Computed values

- AgNiY₂Mg in Cmmm: PET-OMat-S (machine-learned potential) cell volume per atom 22 Å³ per atom
- NiGa2S4, Mn substituting for Ga in a sheet, 1 in 8: r2SCAN (remark: not the ground state) net magnetic moment of the simulation cell (spin only) 12 μB, largest atomic spin magnetic moment 4.262 μB
- ordered Al₀.₂₅Ga₀.₇₅P in P-43m: PBE isotropic shear modulus μ (Hill approximation) 48.08 GPa, Hill-averaged Young's modulus 119.8 GPa, elastic constant C11 125.9 GPa, elastic constant C12 55.06 GPa, elastic constant C44 59.01 GPa
- ordered Hf₀.₅Ti₀.₅O₂(001) surface in C2/m, slab thickness = 14.5 Å: PBEsol surface energy σ 0.9 J m-2